Computed values

r²SCAN gives Ru at the Σ11 (113)[1-10] symmetric tilt grain boundary in fcc Rh (substituting for Rh, 1.19 solute atoms per nm²) (remark: the solute's site lies off the boundary plane) a minimum Ru-Rh distance of 2.62 Å, a net Bader charge of the Ru solute atom of 0.24 e and a normal expansion relative to the clean grain boundary of 0.00 Å.